Calculated properties

formula; case; theory; remark; result
monoclinic hafnium(IV) oxide; Ir-on-Hf substitution, spin state with total moment 1 μB for defect charge -4 and 0 μB for defect charge -5, metastable form of the defect at charge -4; DD-r2SCAN; "it has rearranged away from the named sites; one charge is never the lowest (negative U); an unsure charge correction"; "ΔQ (-4/-5) 3.63 amu^½ Å; peak atomic displacement for the -4/-5 charge-state pair 0.17 angstrom"
gallium mononitride (GaN); interstitial Co atom, spin magnetic moments of 3 and 2 μB in charge states +2 and +1, respectively; DD-r2SCAN; -; "ΔQ (+2/+1) 1.50 amu^½ Å; peak atomic displacement for the +2/+1 charge-state pair 0.06 angstrom"